Calculated properties

compound, space group, system, theory, theoretical energy band gap [eV]
Al5N2As3, "R3m, rhombohedral", keeping the Ga5N2As3 lattice, DFT (PBEsol), 0.00
RbCoC4O4, "I-4, tetragonal", keeping the CsCoC4O4 lattice, DD-PBE0, 6.75
HfSn4S7Se3, "P3m1, trigonal", -, r2SCAN0, 2.37
Au8In, I4/mmm, "-2.25% uniaxial strain along [110], other dimensions held", r2SCAN meta-GGA, 0.00
TiNi4Au, "F-43m, cubic", under an applied pressure of 10 GPa, HSE06 hybrid DFT, 0.00
ordered Cd0.5Zn0.5S, "P-4m2, tetragonal", under biaxial strain of +0.8% in the (110) plane, WC, 1.26
YScIn2N4, R3m, +1% biaxial strain in the (0001) plane, DFT (PBEsol), 1.09
Ti5Pd, "P4/mmm, tetragonal", uniaxially strained by +0.8% along [001], r2SCAN meta-GGA, 0.00
Ba2NiGe2O7, "P-42_1m, tetragonal", -, r2SCAN meta-GGA, 0.00
Ge2Sn4Se5Te, "P3m1, trigonal", shear strain of +1.5% between the [1-100] and [11-20] directions, HSE06 hybrid DFT, 0.40
Ba2CuNi3P8, P-4m2, -3.6% uniaxial strain along [110], DFT (PBEsol), 0.00
Ga4B3N7, "R3m, rhombohedral", -, HSE06 hybrid DFT, 4.05